At the DFT (PBEsol) level, In2AlPAs2 in P3m1 shows a softest optical mode frequency at q = 0 (negative if unstable) of 44.48 1/cm, an isotropic average of the lattice thermal conductivity tensor at 300 K of 20.93 W m⁻¹ K⁻¹, a κ_lat ⊥ c at 300 K of 22.85 W m⁻¹ K⁻¹, a lattice contribution to the c-axis thermal conductivity at 300 K of 17.08 W m⁻¹ K⁻¹ and a directionally averaged lattice thermal conductivity at 300 K without isotope scattering of 20.98 W m⁻¹ K⁻¹.